DFT results

Q: What does PET-OMat-S (machine-learned potential) give for PtCoGeSi (space group P4mm)?
A: The heat of formation is -0.30 eV per atom.

Q: What does PBEsol give for neutral Mo_Cr in MoCrC2 (space group P63/mmc) (32-atom cell, from the pure elements)?
A: The ΔEf is -0.01 eV.